Relaxed structures from a DFT study of these cases:
- O on C's site with added H near the interface of nitrided SiO2 on the polar faces of 4H-SiC
- O on C's site near the interface of nitrided SiO2 on the polar faces of 4H-SiC

They can include metastable forms and reference structures, such as a clean host or a free molecule. Learned potentials proposed many of the starting structures, and made any amorphous part.

A periodic cell (C82H3N13O63Si122), relaxed in r2SCAN:
283
Lattice="11.0972 0 0 -0.4268 11.089 0 -0.4669 -0.38 26.8402" pbc="T T T"
C 8.001 0.709 0.543
C 2.041 2.067 0.715
C 3.303 7.298 0.699
C 0.224 7.956 0.693
C 10.144 2.947 0.798
C 6.357 6.522 0.759
N 5.023 1.385 0.923
C 1.231 5.066 0.863
N 8.393 8.792 0.888
N 5.424 9.572 0.867
N 2.467 10.257 0.942
N 10.56 10.977 0.899
N 7.113 3.615 0.973
N 4.211 4.292 0.972
N 9.269 5.831 1.008
Si 9.745 1.142 1.308
Si 5.045 7.86 1.283
Si 2.011 8.559 1.337
Si 10.063 9.296 1.3
Si 7.122 10.014 1.255
Si 1.593 0.331 1.362
Si 6.698 1.91 1.352
Si 3.775 2.596 1.361
Si 0.778 3.34 1.426
Si 8.794 4.143 1.435
Si 5.86 4.783 1.438
Si 2.961 5.522 1.426
Si 8.068 7.083 1.406
Si 4.157 10.765 1.361
Si -0.14 6.257 1.47
C 9.702 1.139 3.214
C 6.73 1.863 3.242
C 5.014 7.779 3.198
C 2.012 8.504 3.232
C 10.145 9.245 3.213
C 7.151 10.034 3.185
C 4.163 10.739 3.248
C 1.596 0.384 3.251
C 3.732 2.597 3.256
C 0.763 3.342 3.292
C 8.852 4.095 3.302
C 5.875 4.833 3.303
C 2.901 5.57 3.293
C -0.1 6.294 3.32
C 8.002 7.062 3.28
Si 8.86 10.491 3.85
Si 6.299 0.145 3.875
Si 3.307 0.876 3.889
Si 0.318 1.612 3.884
Si 8.428 2.359 3.89
Si 5.445 3.094 3.897
Si 2.472 3.834 3.91
Si 10.567 4.57 3.928
Si 7.577 5.334 3.924
Si 4.602 6.068 3.903
Si 1.61 6.793 3.91
Si 9.712 7.545 3.91
Si 6.721 8.303 3.859
Si 3.731 9.012 3.862
Si 0.741 9.744 3.876
C 6.304 0.142 5.775
C 3.312 0.878 5.782
C 0.319 1.615 5.774
C 8.437 2.357 5.784
C 5.453 3.096 5.786
C 2.466 3.837 5.792
C 10.572 4.58 5.811
C 7.579 5.329 5.804
C 4.601 6.066 5.79
C 1.61 6.796 5.799
C 9.714 7.542 5.798
C 6.721 8.286 5.766
C 3.735 9.009 5.768
C 0.75 9.741 5.774
C 8.864 10.481 5.76
Si 1.6 0.378 6.391
Si 9.713 1.114 6.395
Si 6.731 1.864 6.41
Si 3.746 2.605 6.406
Si 0.757 3.341 6.41
Si 8.856 4.091 6.41
Si 5.871 4.826 6.417
Si 2.895 5.564 6.409
Si -0.101 6.316 6.426
Si 8.004 7.055 6.418
Si 5.02 7.788 6.407
Si 2.031 8.518 6.42
Si 10.147 9.258 6.424
Si 7.155 10.001 6.404
Si 4.169 10.735 6.4
C 1.601 0.373 8.267
C 9.713 1.106 8.277
C 6.734 1.869 8.299
C 3.75 2.609 8.286
C 0.756 3.341 8.294
C 8.852 4.097 8.284
C 5.867 4.822 8.306
C 2.895 5.56 8.284
C -0.1 6.325 8.313
C 8.011 7.049 8.31
C 5.025 7.78 8.294
C 2.042 8.519 8.317
C 10.157 9.255 8.33
C 7.158 9.995 8.3
C 4.173 10.738 8.291
Si -0.093 -0.105 8.941
Si 8.008 0.631 8.932
Si 5.023 1.38 8.923
Si 2.053 2.08 8.888
Si 10.113 2.84 8.87
Si 7.153 3.598 8.932
Si 4.16 4.332 8.947
Si 1.185 5.097 8.901
Si 9.298 5.814 8.942
Si 6.303 6.546 8.932
Si 3.322 7.275 8.931
Si 8.444 8.772 8.949
Si 5.446 9.498 8.932
Si 2.461 10.254 8.923
Si 0.352 8.035 9.007
C 10.097 2.833 10.72
C 8.003 0.633 10.832
C 5.022 1.399 10.812
C 2.055 2.064 10.755
C 7.155 3.605 10.828
C 1.18 5.1 10.768
C 9.307 5.811 10.846
C 6.318 6.533 10.821
C 3.348 7.243 10.81
C 8.45 8.774 10.847
C 5.435 9.486 10.832
C 2.474 10.288 10.802
C -0.091 -0.102 10.853
C 4.152 4.334 10.864
C 0.403 8.045 10.975
Si 0.743 3.326 11.161
Si 9.72 1.138 11.443
Si 6.718 1.882 11.44
Si 8.878 4.066 11.438
Si 8.014 7.042 11.445
Si 4.175 10.772 11.426
Si 1.61 0.375 11.495
Si 3.712 2.604 11.462
Si 5.874 4.822 11.476
Si 2.851 5.558 11.49
Si -0.086 6.279 11.526
Si 5.034 7.728 11.46
Si 2.243 8.576 11.532
Si 10.156 9.275 11.514
Si 7.135 9.996 11.455
C 0.722 3.281 12.888
C 9.709 1.152 13.345
C 6.672 1.882 13.312
C 7.97 7.04 13.314
C 7.076 10.006 13.343
C 4.15 10.758 13.309
C 3.661 2.607 13.379
C 8.866 4.021 13.356
C 5.873 4.826 13.393
C 4.989 7.7 13.374
C 10.018 9.302 13.425
C 1.591 0.31 13.517
C 2.77 5.566 13.451
C -0.212 6.155 13.479
Si 3.65 8.982 13.613
O 1.312 8.26 13.781
Si 6.236 0.163 13.947
Si 0.35 1.785 13.913
Si 8.383 2.342 13.929
Si 2.185 3.73 13.904
Si 10.67 4.309 13.905
Si 7.632 5.311 13.929
Si 3.326 0.86 14.012
Si 5.402 3.122 13.992
Si 9.624 7.547 13.988
Si 6.673 8.258 13.973
Si 8.744 10.548 13.957
Si 4.529 5.981 14.057
Si 1.396 6.628 14.206
Si 0.536 9.706 14.211
C 0.706 3.256 15.21
O 3.248 8.895 15.232
O 7.923 5.413 15.549
H 6.679 8.254 15.455
O 3.628 0.948 15.637
O 8.373 2.184 15.571
O 8.524 10.727 15.599
N 6.282 0.409 15.697
O 4.54 5.693 15.701
N 9.483 7.729 15.708
N 5.353 3.106 15.756
N 1.558 6.752 15.938
N 0.632 9.462 15.944
Si 7.901 0.753 16.207
Si 2.06 8.434 16.238
Si 5.04 1.464 16.299
H 0.687 3.229 16.299
Si 8.957 6.267 16.453
Si 4.989 4.5 16.736
O 10.321 5.394 16.755
Si 10.396 8.736 16.787
Si 0.556 6.22 17.248
O 6.093 5.166 17.737
O 2.65 8.481 17.725
O 7.907 0.874 17.785
O 3.884 3.934 17.826
O 8.21 6.73 17.776
O -0.017 7.651 17.798
O 4.889 1.522 17.916
O 9.636 9.623 17.909
Si 6.857 6.335 18.547
Si 3.966 2.593 18.749
O 1.136 5.614 18.652
O 5.968 7.681 18.694
O 0.272 0.595 18.785
O 2.483 1.986 18.938
Si 9.976 10.459 19.247
Si 7.614 0.414 19.296
Si 2.486 8.857 19.286
O 6.046 10.345 19.34
O 2.077 10.417 19.336
Si 1.707 0.721 19.533
Si 5.543 8.842 19.742
O 9.009 -0.152 19.845
O 3.95 8.779 19.949
O 7.416 5.813 19.964
Si 0.676 6.39 20.042
O 1.458 7.836 20.029
O 7.367 1.771 20.134
O 10.133 6.234 20.143
O 4.584 2.811 20.219
O -0.396 9.792 20.574
Si 8.795 5.533 20.772
O 8.915 3.904 20.882
O 1.402 0.854 21.134
O 6.204 8.446 21.156
Si 7.89 2.728 21.346
O 1.194 5.692 21.411
Si 5.103 2.631 21.736
Si 0.2 10.678 21.825
O 6.518 3.411 21.899
O 5.43 1.092 22.154
O 8.57 6.154 22.237
O 7.589 10.416 22.163
O 8.612 1.839 22.495
Si 6.589 9.207 22.514
O 3.962 3.134 22.748
O 10.517 0.071 22.761
O 1.255 9.922 22.798
Si 8.958 0.334 22.993
Si 1.292 5.806 23.014
O 5.295 9.825 23.253
Si 5.274 0.257 23.534
Si 7.724 6.619 23.509
O 2.353 6.94 23.453
O 7.314 8.167 23.47
O 1.821 4.393 23.564
O 6.398 5.702 23.674
O -0.103 6.154 23.74
O 3.712 0.249 23.865
Si 3.176 3.676 24.041
Si 2.035 10.373 24.154
O 8.62 0.017 24.563
O 4.6 7.328 24.699
O 6.141 0.881 24.775
O 4.196 4.691 24.782
Si 5.298 5.867 24.835
O 8.633 6.549 24.825
Si 3.003 7.542 24.795
O 2.586 9.079 24.926
O 1.504 0.139 25.127
O 2.649 2.544 25.069
Si 10.125 6.064 25.103
O -0.048 2.169 25.206
O 8.277 2.375 25.347
Si 7.605 0.874 25.509
O 9.986 4.478 25.457
Si 1.427 1.661 25.682
Si 9.741 2.92 25.82
O 2.535 6.721 26.122
O -0.279 7.155 26.123
O 6.137 5.864 26.209
H 0.806 4.694 26.613

A periodic cell (C82H3N13O63Si122, charge +1, net moment 1 μB), relaxed in r2SCAN:
283
Lattice="11.0972 0 0 -0.4268 11.089 0 -0.4669 -0.38 26.8402" pbc="T T T"
C 7.992 0.712 0.546
C 2.031 2.071 0.719
C 3.29 7.3 0.706
C 0.211 7.963 0.701
C 10.134 2.951 0.801
C 6.347 6.526 0.764
N 5.011 1.39 0.928
C 1.22 5.072 0.87
N 8.381 8.798 0.894
N 5.412 9.578 0.872
N 2.455 10.262 0.949
N 10.549 10.983 0.904
N 7.101 3.621 0.977
N 4.199 4.297 0.979
N 9.257 5.838 1.015
Si 9.734 1.147 1.308
Si 6.688 1.914 1.349
Si 5.034 7.864 1.282
Si 1.999 8.564 1.338
Si 10.052 9.302 1.302
Si 7.11 10.019 1.254
Si 1.582 0.337 1.362
Si 3.763 2.601 1.362
Si 0.768 3.345 1.427
Si 8.783 4.148 1.433
Si 5.848 4.789 1.44
Si 2.95 5.527 1.431
Si 8.056 7.089 1.408
Si 4.145 10.77 1.361
Si -0.151 6.263 1.473
C 9.69 1.145 3.217
C 6.718 1.869 3.244
C 5.001 7.784 3.203
C 1.999 8.509 3.237
C 10.132 9.252 3.218
C 7.137 10.04 3.189
C 1.584 0.39 3.255
C 3.72 2.604 3.262
C 0.752 3.347 3.297
C 8.839 4.1 3.304
C 5.863 4.839 3.308
C 2.889 5.575 3.301
C -0.112 6.299 3.326
C 7.988 7.069 3.286
C 4.15 10.745 3.252
Si 8.845 10.499 3.846
Si 6.286 0.152 3.874
Si 3.295 0.882 3.888
Si 0.306 1.618 3.882
Si 8.415 2.365 3.888
Si 5.434 3.1 3.897
Si 2.46 3.841 3.913
Si 10.555 4.573 3.924
Si 7.564 5.34 3.922
Si 4.59 6.074 3.905
Si 1.599 6.798 3.91
Si 9.698 7.551 3.908
Si 6.707 8.309 3.86
Si 3.718 9.018 3.862
Si 0.729 9.751 3.873
C 6.289 0.15 5.779
C 3.3 0.886 5.786
C 0.307 1.622 5.778
C 8.422 2.363 5.786
C 5.441 3.104 5.79
C 2.456 3.847 5.803
C 10.558 4.582 5.809
C 7.566 5.335 5.807
C 4.588 6.074 5.798
C 1.597 6.803 5.805
C 9.698 7.548 5.799
C 6.703 8.293 5.775
C 3.721 9.016 5.775
C 0.736 9.749 5.777
C 8.847 10.491 5.758
Si 1.589 0.387 6.386
Si 9.699 1.122 6.389
Si 6.718 1.871 6.409
Si 3.737 2.612 6.405
Si 0.744 3.348 6.406
Si 8.842 4.096 6.405
Si 5.861 4.833 6.417
Si 2.885 5.575 6.415
Si -0.118 6.317 6.412
Si 7.988 7.06 6.415
Si 5.002 7.794 6.413
Si 2.017 8.526 6.413
Si 10.128 9.269 6.408
Si 7.139 10.009 6.399
Si 4.155 10.743 6.397
C 1.591 0.385 8.27
C 9.701 1.115 8.275
C 6.72 1.874 8.305
C 3.743 2.617 8.291
C 0.745 3.351 8.295
C 8.839 4.101 8.285
C 5.857 4.831 8.312
C 2.886 5.577 8.305
C -0.12 6.323 8.301
C 7.993 7.054 8.315
C 5 7.788 8.316
C 2.018 8.53 8.325
C 10.132 9.269 8.314
C 7.14 10.004 8.3
C 4.159 10.744 8.297
Si -0.106 -0.093 8.926
Si 7.998 0.639 8.928
Si 5.013 1.383 8.927
Si 2.044 2.095 8.88
Si 10.102 2.849 8.866
Si 7.142 3.604 8.932
Si 4.154 4.339 8.947
Si 1.173 5.105 8.897
Si 9.279 5.816 8.936
Si 6.284 6.554 8.937
Si 0.306 8.034 8.949
Si 8.422 8.78 8.935
Si 5.434 9.508 8.933
Si 2.448 10.269 8.914
Si 3.295 7.293 8.951
C 2.054 2.083 10.748
C 10.093 2.841 10.721
C -0.097 -0.091 10.841
C 8 0.639 10.832
C 5.01 1.383 10.829
C 7.148 3.607 10.832
C 1.173 5.111 10.767
C 9.29 5.812 10.848
C 6.285 6.549 10.837
C 8.428 8.781 10.837
C 5.428 9.494 10.84
C 2.449 10.279 10.821
C 4.151 4.343 10.864
C 3.275 7.294 10.896
C 0.31 8.034 10.899
Si 0.737 3.337 11.158
Si 9.717 1.148 11.436
Si 6.716 1.882 11.44
Si 8.873 4.069 11.442
Si 8 7.05 11.441
Si 2.013 8.576 11.38
Si 4.168 10.749 11.441
Si 1.598 0.416 11.485
Si 3.716 2.607 11.46
Si 5.872 4.826 11.479
Si 2.842 5.54 11.511
Si -0.1 6.273 11.513
Si 5.005 7.758 11.471
Si 10.124 9.289 11.473
Si 7.135 10.005 11.451
C 0.736 3.306 12.885
O 2.072 8.893 13.148
C 9.732 1.155 13.339
C 6.692 1.88 13.312
C 7.996 7.05 13.309
C 7.125 9.998 13.343
C 4.161 10.715 13.348
C 3.703 2.584 13.371
C 8.895 4.035 13.366
C 5.904 4.827 13.393
C 2.841 5.434 13.446
C 4.942 7.713 13.383
C 10.148 9.283 13.387
C 1.604 0.412 13.508
C -0.138 6.209 13.471
Si 0.353 1.824 13.912
Si 8.409 2.345 13.934
Si 2.221 3.681 13.896
Si -0.388 4.343 13.91
Si 7.654 5.318 13.934
Si 3.728 9.008 13.874
Si 6.281 0.164 13.953
Si 3.353 0.882 14.018
Si 5.431 3.122 13.998
Si 9.682 7.55 13.977
Si 6.695 8.26 13.971
Si 8.818 10.542 13.956
Si 4.551 5.944 14.064
Si 0.705 9.779 14.07
Si 1.531 6.454 14.282
C 0.734 3.269 15.211
O 3.379 8.793 15.426
H 6.672 8.249 15.451
O 3.656 0.945 15.639
O 8.402 2.177 15.572
O 7.906 5.437 15.553
O 8.565 10.723 15.588
N 6.313 0.402 15.695
O 4.565 5.688 15.704
N 9.495 7.729 15.685
N 0.771 9.256 15.737
N 5.378 3.103 15.757
N 1.623 6.546 16.022
Si 7.937 0.743 16.208
Si 5.071 1.462 16.307
H 0.721 3.234 16.3
Si 2.115 8.229 16.279
Si 8.928 6.296 16.468
Si 5.006 4.493 16.749
Si -0.605 8.705 16.698
O 10.259 5.38 16.796
Si 0.533 6.126 17.305
O 6.104 5.166 17.743
O 0.03 7.624 17.738
O 7.923 0.859 17.782
O 3.895 3.918 17.823
O 8.156 6.812 17.758
O 2.632 8.347 17.782
O 9.874 9.71 17.79
O 4.915 1.518 17.918
Si 6.827 6.363 18.558
O 1.081 5.558 18.723
O 5.883 7.671 18.709
Si 3.978 2.578 18.753
O 0.204 0.701 18.894
O 2.499 1.957 18.924
O 1.97 10.378 19.217
Si 10.005 10.452 19.226
Si 7.605 0.346 19.277
Si 2.432 8.83 19.308
O 5.969 10.35 19.298
Si 1.696 0.72 19.542
Si 5.481 8.855 19.748
O 8.522 10.697 19.738
O 7.408 5.841 19.962
O 3.889 8.822 19.992
O 7.44 1.69 20.148
Si 0.642 6.366 20.099
O 1.411 7.815 20.066
O 4.588 2.794 20.221
O 10.101 6.25 20.161
O -0.382 9.798 20.567
O 8.903 3.89 20.836
Si 8.773 5.519 20.776
O 6.185 8.48 21.142
O 1.494 0.802 21.159
Si 7.908 2.703 21.336
O 1.164 5.662 21.452
Si 5.104 2.621 21.744
Si 0.22 10.66 21.833
O 6.53 3.385 21.871
O 5.42 1.082 22.163
O 7.599 10.435 22.155
O 8.56 6.092 22.258
O 8.637 1.852 22.509
Si 6.601 9.22 22.503
O 10.53 0.085 22.743
O 3.971 3.146 22.754
O 1.241 9.883 22.825
Si 8.972 0.342 22.998
Si 1.282 5.794 23.052
O 5.316 9.822 23.269
O 7.337 8.162 23.429
Si 5.271 0.246 23.543
Si 7.715 6.608 23.512
O 2.349 6.931 23.467
O 1.816 4.383 23.599
O 6.381 5.707 23.678
O -0.112 6.157 23.765
O 3.707 0.224 23.87
Si 3.181 3.67 24.055
Si 2.027 10.357 24.172
O 8.626 0.02 24.565
O 4.591 7.328 24.724
O 6.136 0.881 24.781
O 4.193 4.685 24.802
Si 5.29 5.866 24.847
O 8.615 6.554 24.836
Si 2.994 7.536 24.81
O 2.574 9.069 24.956
O 1.495 0.135 25.133
O 2.66 2.526 25.075
Si 10.105 6.068 25.119
O -0.05 2.176 25.21
O 8.271 2.375 25.351
Si 7.602 0.873 25.508
O 9.971 4.483 25.472
Si 1.424 1.659 25.682
Si 9.734 2.922 25.821
O 2.521 6.709 26.134
O -0.296 7.161 26.136
O 6.136 5.862 26.218
H 0.797 4.701 26.619

A periodic cell (C82H3N13O63Si122), relaxed in r2SCAN:
283
Lattice="11.0972 0 0 -0.4268 11.089 0 -0.4669 -0.38 26.8402" pbc="T T T"
C 7.994 0.718 0.544
C 2.033 2.078 0.716
C 3.291 7.304 0.704
C 0.212 7.969 0.697
C 10.135 2.958 0.799
C 6.347 6.532 0.762
N 5.013 1.396 0.925
C 1.222 5.077 0.867
N 8.383 8.804 0.89
N 5.413 9.583 0.868
N 2.457 10.268 0.945
N 10.55 10.989 0.9
N 7.103 3.627 0.974
N 4.201 4.303 0.976
N 9.259 5.843 1.01
Si 9.736 1.154 1.31
Si 5.035 7.869 1.284
Si 2.001 8.569 1.337
Si 10.052 9.308 1.303
Si 7.111 10.024 1.256
Si 1.584 0.343 1.363
Si 6.689 1.921 1.352
Si 3.765 2.607 1.365
Si 0.77 3.351 1.428
Si 8.784 4.155 1.435
Si 5.85 4.794 1.443
Si 2.951 5.532 1.433
Si 8.057 7.094 1.408
Si 4.147 10.776 1.363
Si -0.15 6.268 1.473
C 9.692 1.154 3.213
C 6.72 1.876 3.243
C 5.003 7.789 3.2
C 2.002 8.515 3.232
C 10.133 9.258 3.214
C 7.138 10.047 3.185
C 4.152 10.752 3.249
C 1.586 0.398 3.251
C 3.721 2.61 3.261
C 0.754 3.353 3.295
C 8.841 4.107 3.302
C 5.865 4.845 3.308
C 2.891 5.58 3.3
C -0.11 6.305 3.322
C 7.989 7.074 3.282
Si 8.846 10.508 3.845
Si 6.288 0.16 3.876
Si 3.297 0.889 3.891
Si 0.308 1.625 3.886
Si 8.416 2.373 3.892
Si 5.435 3.106 3.903
Si 2.462 3.846 3.919
Si 10.556 4.58 3.929
Si 7.566 5.345 3.927
Si 4.592 6.079 3.911
Si 1.601 6.803 3.911
Si 9.7 7.556 3.908
Si 6.708 8.315 3.861
Si 3.722 9.024 3.861
Si 0.731 9.758 3.873
C 8.846 10.504 5.75
C 6.291 0.16 5.776
C 3.302 0.893 5.784
C 0.31 1.629 5.778
C 8.424 2.373 5.785
C 5.442 3.11 5.792
C 2.457 3.851 5.804
C 10.56 4.588 5.808
C 7.568 5.34 5.808
C 4.59 6.077 5.8
C 1.6 6.807 5.8
C 9.7 7.554 5.793
C 6.706 8.3 5.77
C 3.728 9.023 5.765
C 0.739 9.757 5.769
Si 1.592 0.394 6.392
Si 9.7 1.134 6.395
Si 6.721 1.881 6.418
Si 3.738 2.618 6.417
Si 0.745 3.355 6.418
Si 8.846 4.103 6.417
Si 5.863 4.837 6.429
Si 2.885 5.579 6.425
Si -0.115 6.322 6.418
Si 7.991 7.066 6.417
Si 5.005 7.799 6.415
Si 2.025 8.532 6.405
Si 10.126 9.28 6.399
Si 7.141 10.018 6.399
Si 4.159 10.75 6.398
C 1.597 0.393 8.271
C 9.702 1.133 8.277
C 6.725 1.887 8.31
C 3.744 2.621 8.299
C 0.747 3.359 8.3
C 8.846 4.11 8.291
C 5.861 4.831 8.32
C 2.885 5.575 8.309
C -0.115 6.333 8.298
C 7.993 7.061 8.307
C 5.001 7.79 8.311
C 2.03 8.535 8.297
C 10.126 9.287 8.284
C 7.141 10.014 8.291
C 4.164 10.75 8.291
Si -0.106 -0.082 8.92
Si 8.001 0.647 8.931
Si 5.018 1.387 8.933
Si 2.041 2.107 8.902
Si 10.112 2.865 8.893
Si 1.17 5.109 8.925
Si 9.282 5.827 8.946
Si 6.286 6.557 8.941
Si 0.31 8.064 8.917
Si 8.423 8.788 8.927
Si 5.436 9.51 8.93
Si 2.454 10.265 8.911
Si 7.157 3.615 8.959
Si 4.155 4.343 8.966
Si 3.293 7.29 8.953
C -0.098 -0.073 10.819
C 8.002 0.643 10.826
C 5.022 1.38 10.829
C 2.05 2.092 10.77
C 10.107 2.859 10.751
C 1.158 5.117 10.795
C 9.293 5.835 10.84
C 6.283 6.547 10.83
C 0.311 8.09 10.804
C 8.424 8.79 10.819
C 5.429 9.487 10.828
C 2.462 10.26 10.809
C 7.178 3.621 10.864
C 4.151 4.34 10.88
C 3.269 7.278 10.89
Si 0.733 3.355 11.255
Si 9.719 1.158 11.439
Si 6.73 1.891 11.449
Si 7.998 7.056 11.437
Si 2.002 8.552 11.371
Si 10.122 9.31 11.447
Si 7.133 10.006 11.442
Si 4.173 10.739 11.432
Si 1.61 0.393 11.462
Si 3.723 2.598 11.468
Si 8.926 4.105 11.508
Si 5.876 4.827 11.496
Si -0.1 6.363 11.505
Si 4.999 7.746 11.463
Si 2.82 5.526 11.553
C 0.76 3.209 12.987
O 2.069 8.76 13.155
C 9.724 1.152 13.329
C 6.717 1.88 13.319
C -0.089 6.629 13.278
C 7.977 7.068 13.299
C 7.107 9.995 13.329
C 4.164 10.681 13.337
C 1.643 0.304 13.428
C 3.739 2.535 13.369
C 5.902 4.826 13.408
C 4.932 7.688 13.366
C 10.095 9.359 13.356
C 8.981 4.067 13.457
C 2.787 5.408 13.494
Si 3.716 8.968 13.842
Si 6.28 0.155 13.942
Si 0.395 1.648 13.903
Si 8.443 2.367 13.948
Si 7.679 5.335 13.947
Si 9.676 7.625 13.912
Si 8.791 10.564 13.931
Si 3.357 0.832 13.997
Si 5.447 3.11 13.996
Si 2.253 3.567 13.962
Si 6.676 8.253 13.954
Si 0.693 9.713 14.008
Si 4.505 5.928 14.076
Si -0.2 4.116 14.296
Si 1.169 5.952 14.356
C 0.817 2.763 15.332
H 6.642 8.258 15.435
O 3.357 8.7 15.382
O 3.65 0.899 15.624
O 8.399 2.176 15.586
O 7.849 5.485 15.573
O 8.545 10.719 15.571
N 6.303 0.394 15.688
O 4.552 5.685 15.725
N 9.481 7.756 15.651
N 0.762 9.246 15.688
N 5.363 3.088 15.761
N 1.53 6.565 15.972
Si 7.926 0.738 16.195
Si 2.078 8.204 16.235
Si 5.052 1.443 16.291
H 0.865 2.602 16.406
Si 8.894 6.348 16.449
Si 5.004 4.485 16.747
Si -0.617 8.725 16.657
O 10.197 5.402 16.833
Si 0.483 6.158 17.289
O 8.122 6.872 17.746
O -0.012 7.655 17.736
O 2.593 8.331 17.746
O 7.911 0.848 17.774
O 3.898 3.912 17.834
O 6.101 5.157 17.753
O 9.902 9.762 17.75
O 4.886 1.493 17.906
Si 6.813 6.373 18.543
Si 3.967 2.563 18.741
O 1.064 5.583 18.698
O 5.842 7.66 18.719
O 0.163 0.738 18.93
O 2.479 1.965 18.925
O 1.923 10.383 19.166
Si 9.993 10.457 19.207
Si 7.594 0.327 19.259
Si 2.396 8.836 19.262
O 5.944 10.347 19.29
Si 1.673 0.727 19.533
Si 5.443 8.858 19.737
O 8.498 10.649 19.716
O 7.404 5.856 19.951
O 3.848 8.846 19.96
O 7.443 1.667 20.143
Si 0.631 6.378 20.078
O 1.391 7.83 20.053
O 4.58 2.759 20.216
O 10.091 6.253 20.158
O -0.395 9.801 20.555
O 8.893 3.884 20.808
Si 8.764 5.515 20.758
O 6.129 8.495 21.146
O 1.507 0.785 21.157
Si 7.906 2.695 21.316
O 1.16 5.677 21.434
Si 5.103 2.604 21.733
Si 0.213 10.653 21.822
O 6.526 3.375 21.852
O 7.588 10.436 22.146
O 5.425 1.071 22.169
O 8.556 6.061 22.253
O 8.637 1.855 22.498
Si 6.589 9.222 22.496
O 10.522 0.082 22.732
O 3.976 3.137 22.749
O 1.226 9.878 22.826
Si 8.963 0.342 22.987
Si 1.28 5.798 23.034
O 5.326 9.821 23.301
O 7.345 8.153 23.394
Si 7.716 6.599 23.498
O 2.347 6.931 23.461
Si 5.27 0.246 23.555
O 1.819 4.383 23.571
O 6.378 5.706 23.675
O -0.11 6.156 23.759
O 3.703 0.219 23.867
Si 3.179 3.67 24.041
Si 2.018 10.356 24.167
O 8.614 0.024 24.555
O 4.588 7.33 24.713
O 6.129 0.893 24.79
O 4.188 4.689 24.789
Si 5.286 5.868 24.842
O 8.616 6.558 24.823
Si 2.991 7.535 24.805
O 2.566 9.067 24.951
O 1.492 0.14 25.129
O 2.654 2.531 25.063
Si 10.106 6.072 25.113
O -0.05 2.181 25.207
O 8.274 2.378 25.346
Si 7.601 0.879 25.509
O 9.97 4.487 25.465
Si 1.423 1.664 25.682
Si 9.735 2.927 25.822
O 2.524 6.708 26.13
O -0.297 7.167 26.129
O 6.13 5.866 26.214
H 0.8 4.706 26.616
